Crystal  Symmetry  System  Theory  Remark  Result
4H-SiC  P63mc  Be on Si's site next to interstitial O, in its lowest form at each charge  HSEsol  not checked against measurements  lowest principal value of the elastic dipole (positive if it expands the crystal) (charge -2, Fermi level at the valence band top) 0.5 eV; middle principal value of the elastic dipole (positive if it expands the crystal) (charge -2, Fermi level at the valence band top) 5.4 eV; highest principal value of the elastic dipole (positive if it expands the crystal) (charge -2, Fermi level at the valence band top) 27.2 eV
zinc-blende InP  F-43m  Se on P's site next to a vacancy of In, in its lowest form at each charge  HSE06  -  lowest principal value of the elastic dipole (positive if it expands the crystal) (charge -1, Fermi level at the valence band top) -6.5 eV; middle principal value of the elastic dipole (positive if it expands the crystal) (charge -1, Fermi level at the valence band top) -3.1 eV; highest principal value of the elastic dipole (positive if it expands the crystal) (charge -1, Fermi level at the valence band top) -2.8 eV
monoclinic O₂Zr  -  lanthanum-tantalum pair (La_Zr–Ta_Zr), ground-state configuration in each charge state  r²SCAN  the supercell may bias an open shell's anisotropy; not checked against measurements  lowest principal value of the elastic dipole (positive if it expands the crystal) (charge -1, Fermi level at the valence band top) 8.4 eV; middle principal value of the elastic dipole (positive if it expands the crystal) (charge -1, Fermi level at the valence band top) 13.5 eV; highest principal value of the elastic dipole (positive if it expands the crystal) (charge -1, Fermi level at the valence band top) 18.1 eV
cassiterite (O₂Sn)  -  fluorine-zinc pair (F_O–Zn_Sn), ground-state configuration in each charge state  HSE06  the supercell may bias an open shell's anisotropy; not checked against measurements  lowest principal value of the elastic dipole (positive if it expands the crystal) (charge 0) -4.5 eV; middle principal value of the elastic dipole (positive if it expands the crystal) (charge 0) 2.1 eV; highest principal value of the elastic dipole (positive if it expands the crystal) (charge 0) 11.7 eV
w-AlN  -  silicon-titanium pair (Si_Al–Ti_Al), ground-state configuration in each charge state  r²SCAN  not checked against measurements  lowest principal value of the elastic dipole (positive if it expands the crystal) (charge 0) -0.4 eV; middle principal value of the elastic dipole (positive if it expands the crystal) (charge 0) 5.2 eV; highest principal value of the elastic dipole (positive if it expands the crystal) (charge 0) 8.4 eV
wurtzite GaN  P63mc  As on N's site next to Li on Ga's site, in its lowest form at each charge  r²SCAN  not checked against measurements  lowest principal value of the elastic dipole (positive if it expands the crystal) (charge -2, Fermi level at the valence band top) 18.3 eV; middle principal value of the elastic dipole (positive if it expands the crystal) (charge -2, Fermi level at the valence band top) 18.3 eV; highest principal value of the elastic dipole (positive if it expands the crystal) (charge -2, Fermi level at the valence band top) 21.4 eV
monoclinic Ga₂O₃  -  calcium-zinc pair (Ca_Ga–Zn_Ga), ground-state configuration in each charge state  DD-r²SCAN  the pair may not be bound; not checked against measurements  lowest principal value of the elastic dipole (positive if it expands the crystal) (charge -2, Fermi level at the valence band top) 16.9 eV; middle principal value of the elastic dipole (positive if it expands the crystal) (charge -2, Fermi level at the valence band top) 19.3 eV; highest principal value of the elastic dipole (positive if it expands the crystal) (charge -2, Fermi level at the valence band top) 23.3 eV
cubic O₃Y₂  #206  vanadium atom occupying an yttrium lattice site, ground-state configuration in each charge state  HSE06  the supercell may bias an open shell's anisotropy; not checked against measurements  lowest principal value of the elastic dipole (positive if it expands the crystal) (charge 0) -12.3 eV; middle principal value of the elastic dipole (positive if it expands the crystal) (charge 0) -12.3 eV; highest principal value of the elastic dipole (positive if it expands the crystal) (charge 0) -9.3 eV
cubic BN  -  oxygen-silicon pair (O_N–Si_B), ground-state configuration in each charge state  HSE06  the pair may not be bound; not checked against measurements  lowest principal value of the elastic dipole (positive if it expands the crystal) (charge +2, Fermi level at the valence band top) 16.6 eV; middle principal value of the elastic dipole (positive if it expands the crystal) (charge +2, Fermi level at the valence band top) 20.8 eV; highest principal value of the elastic dipole (positive if it expands the crystal) (charge +2, Fermi level at the valence band top) 20.8 eV
α-Al2O3  R-3c  Mg on Al's site next to a vacancy of Al, in its lowest form at each charge  HSE06  the spin is unsure; the supercell may bias an open shell's anisotropy; not checked against measurements  lowest principal value of the elastic dipole (positive if it expands the crystal) (charge -1, Fermi level at the valence band top) -1.8 eV; middle principal value of the elastic dipole (positive if it expands the crystal) (charge -1, Fermi level at the valence band top) 13.2 eV; highest principal value of the elastic dipole (positive if it expands the crystal) (charge -1, Fermi level at the valence band top) 21.1 eV
quartz (O₂Si)  #154  sulfur-fluorine pair (S_O–Fᵢ), ground-state configuration in each charge state  HSE06  not checked against measurements  lowest principal value of the elastic dipole (positive if it expands the crystal) (charge -1, Fermi level at the valence band top) 4.7 eV; middle principal value of the elastic dipole (positive if it expands the crystal) (charge -1, Fermi level at the valence band top) 8.6 eV; highest principal value of the elastic dipole (positive if it expands the crystal) (charge -1, Fermi level at the valence band top) 11.9 eV
monoclinic HfO₂  -  scandium-copper pair (Sc_Hf–Cuᵢ), ground-state configuration in each charge state  r²SCAN  not checked against measurements  lowest principal value of the elastic dipole (positive if it expands the crystal) (charge 0) 2.3 eV; middle principal value of the elastic dipole (positive if it expands the crystal) (charge 0) 5.0 eV; highest principal value of the elastic dipole (positive if it expands the crystal) (charge 0) 10.8 eV
zinc-blende CdTe  #216  vacancy-hydrogen pair (V_Te–Hᵢ), ground-state configuration in each charge state  r²SCAN  not checked against measurements  lowest principal value of the elastic dipole (positive if it expands the crystal) (charge -1, Fermi level at the valence band top) -12.6 eV; middle principal value of the elastic dipole (positive if it expands the crystal) (charge -1, Fermi level at the valence band top) -12.4 eV; highest principal value of the elastic dipole (positive if it expands the crystal) (charge -1, Fermi level at the valence band top) -6.9 eV
CuAu-I ordered InGaAs2  P-4m2  Sb on Ga's site, an ordered alloy, in its lowest form at each charge  HSE06  not checked against measurements  lowest principal value of the elastic dipole (positive if it expands the crystal) (charge +1, Fermi level at the valence band top) 5.6 eV; middle principal value of the elastic dipole (positive if it expands the crystal) (charge +1, Fermi level at the valence band top) 9.0 eV; highest principal value of the elastic dipole (positive if it expands the crystal) (charge +1, Fermi level at the valence band top) 9.0 eV
zinc-blende GaP  #216  ruthenium atom occupying a gallium lattice site, ground-state configuration in each charge state  r²SCAN  the spin is unsure; not checked against measurements  lowest principal value of the elastic dipole (positive if it expands the crystal) (charge -1, Fermi level at the valence band top) -6.1 eV; middle principal value of the elastic dipole (positive if it expands the crystal) (charge -1, Fermi level at the valence band top) 0.2 eV; highest principal value of the elastic dipole (positive if it expands the crystal) (charge -1, Fermi level at the valence band top) 0.2 eV
ordered Hf₀.₅Zr₀.₅O₂  #7  tungsten-yttrium pair (W_Hf–Y_Zr), ordered alloy, lowest-energy configuration for each charge state  DD-r²SCAN  not checked against measurements  lowest principal value of the elastic dipole (positive if it expands the crystal) (charge +1, Fermi level at the valence band top) -1.2 eV; middle principal value of the elastic dipole (positive if it expands the crystal) (charge +1, Fermi level at the valence band top) 2.6 eV; highest principal value of the elastic dipole (positive if it expands the crystal) (charge +1, Fermi level at the valence band top) 7.8 eV
HfO₄Si  #141  phosphorus-phosphorus pair (P_Si–P_Si), ground-state configuration in each charge state  DD-r²SCAN  not checked against measurements  lowest principal value of the elastic dipole (positive if it expands the crystal) (charge 0) 2.3 eV; middle principal value of the elastic dipole (positive if it expands the crystal) (charge 0) 3.0 eV; highest principal value of the elastic dipole (positive if it expands the crystal) (charge 0) 7.0 eV
C  #227  substitutional zirconium impurity, ground-state configuration in each charge state  HSE06  -  lowest principal value of the elastic dipole (positive if it expands the crystal) (charge 0) 22.6 eV; middle principal value of the elastic dipole (positive if it expands the crystal) (charge 0) 58.0 eV; highest principal value of the elastic dipole (positive if it expands the crystal) (charge 0) 58.0 eV
beta-N₄Si₃  -  hafnium-silicon pair (Hf_Si–Si_N), ground-state configuration in each charge state  HSE06  the pair may not be bound; not checked against measurements  lowest principal value of the elastic dipole (positive if it expands the crystal) (charge -1, Fermi level at the valence band top) 13.2 eV; middle principal value of the elastic dipole (positive if it expands the crystal) (charge -1, Fermi level at the valence band top) 19.4 eV; highest principal value of the elastic dipole (positive if it expands the crystal) (charge -1, Fermi level at the valence band top) 35.2 eV
diamond-cubic Ge  Fd-3m  Al on Ge's site next to interstitial Li, in its lowest form at each charge  DD-r²SCAN  -  lowest principal value of the elastic dipole (positive if it expands the crystal) (charge 0) 3.7 eV; middle principal value of the elastic dipole (positive if it expands the crystal) (charge 0) 3.7 eV; highest principal value of the elastic dipole (positive if it expands the crystal) (charge 0) 5.2 eV
MgO  Fm-3m  Ga on Mg's site next to interstitial H, in its lowest form at each charge  HSE06  the pair may not be bound; not checked against measurements  lowest principal value of the elastic dipole (positive if it expands the crystal) (charge +2, Fermi level at the valence band top) 1.9 eV; middle principal value of the elastic dipole (positive if it expands the crystal) (charge +2, Fermi level at the valence band top) 7.9 eV; highest principal value of the elastic dipole (positive if it expands the crystal) (charge +2, Fermi level at the valence band top) 7.9 eV
wurtzite OZn  -  sulfur-vacancy pair (S_O–V_Zn), ground-state configuration in each charge state  DD-r²SCAN  not checked against measurements  lowest principal value of the elastic dipole (positive if it expands the crystal) (charge +1, Fermi level at the valence band top) 4.1 eV; middle principal value of the elastic dipole (positive if it expands the crystal) (charge +1, Fermi level at the valence band top) 7.1 eV; highest principal value of the elastic dipole (positive if it expands the crystal) (charge +1, Fermi level at the valence band top) 11.6 eV
Si2N2O  Cmc21  Al on Si's site next to F on O's site, in its lowest form at each charge  DD-r²SCAN  not checked against measurements  lowest principal value of the elastic dipole (positive if it expands the crystal) (charge 0) 2.9 eV; middle principal value of the elastic dipole (positive if it expands the crystal) (charge 0) 6.5 eV; highest principal value of the elastic dipole (positive if it expands the crystal) (charge 0) 7.5 eV
zinc-blende GaAs  F-43m  interstitial Mn, in the lowest form on its migration path  r²SCAN  a rival form or path lies close; this method missed its lab check  lowest principal value of the elastic dipole (positive if it expands the crystal) (charge +1, Fermi level at the valence band top) 4.9 eV; middle principal value of the elastic dipole (positive if it expands the crystal) (charge +1, Fermi level at the valence band top) 7.4 eV; highest principal value of the elastic dipole (positive if it expands the crystal) (charge +1, Fermi level at the valence band top) 10.3 eV
hexagonal GeO₂  -  hafnium-nitrogen pair (Hf_Ge–N_O), ground-state configuration in each charge state  HSE06  the pair may not be bound; not checked against measurements  lowest principal value of the elastic dipole (positive if it expands the crystal) (charge -1, Fermi level at the valence band top) 2.0 eV; middle principal value of the elastic dipole (positive if it expands the crystal) (charge -1, Fermi level at the valence band top) 4.7 eV; highest principal value of the elastic dipole (positive if it expands the crystal) (charge -1, Fermi level at the valence band top) 8.7 eV
fcc Ag  -  molybdenum-vacancy pair (Mo_Ag–V_Ag), minimum-energy geometry along the jump path  r²SCAN  a rival form or path lies close; the same calculation in PBEsol missed its lab check  lowest principal value of the elastic dipole (positive if it expands the crystal) -2.4 eV; middle principal value of the elastic dipole (positive if it expands the crystal) -2.2 eV; highest principal value of the elastic dipole (positive if it expands the crystal) -2.2 eV
zinc-blende AlAs  F-43m  vanadium (V, which isn't a vacancy) on Al's site, in its lowest form at each charge  r²SCAN  not checked against measurements  lowest principal value of the elastic dipole (positive if it expands the crystal) (charge -1, Fermi level at the valence band top) 1.2 eV; middle principal value of the elastic dipole (positive if it expands the crystal) (charge -1, Fermi level at the valence band top) 1.2 eV; highest principal value of the elastic dipole (positive if it expands the crystal) (charge -1, Fermi level at the valence band top) 4.5 eV
cuprite Cu₂O  -  potassium in an interstitial position, minimum-energy geometry along the jump path  r²SCAN  a rival form or path lies close; not checked against measurements  lowest principal value of the elastic dipole (positive if it expands the crystal) (charge +1, Fermi level at the valence band top) 13.0 eV; middle principal value of the elastic dipole (positive if it expands the crystal) (charge +1, Fermi level at the valence band top) 15.2 eV; highest principal value of the elastic dipole (positive if it expands the crystal) (charge +1, Fermi level at the valence band top) 15.8 eV
diamond cubic Si  -  arsenic-selenium pair (As_Si–Se_Si), ground-state configuration in each charge state  HSE06  -  lowest principal value of the elastic dipole (positive if it expands the crystal) (charge +1, Fermi level at the valence band top) 0.9 eV; middle principal value of the elastic dipole (positive if it expands the crystal) (charge +1, Fermi level at the valence band top) 0.9 eV; highest principal value of the elastic dipole (positive if it expands the crystal) (charge +1, Fermi level at the valence band top) 13.8 eV
fcc Au  -  molybdenum-vacancy pair (Mo_Au–V_Au), minimum-energy geometry along the jump path  RPBE  the same calculation in PBEsol missed its lab check  lowest principal value of the elastic dipole (positive if it expands the crystal) -6.7 eV; middle principal value of the elastic dipole (positive if it expands the crystal) -6.3 eV; highest principal value of the elastic dipole (positive if it expands the crystal) -6.3 eV